Simulation summary

Task: estimate the DD-PBE0 on HSE06 geometries result for As on the O site (AsO) in baddeleyite (ZrO₂) (charge 0, spin 1/2, on the O site with 3 Zr at a mean 2.09 Å, about C1 symmetry, nucleus: Zr with 6 O at 2.03 to 2.27 Å and 1 As at 2.83 Å, 2.83 Å from the atom with the most spin) (remark: this charge is never the stable one; the isotropic part lacks core polarization).
Answer: axial hyperfine parameter b of ⁹¹Zr (defined by A∥ = a + 2b) -3.38 MHz